Calculated properties

r2SCAN gives BaPt2Zn4 (space group I4/mmm) a V/N of 17.5 A^3/atom.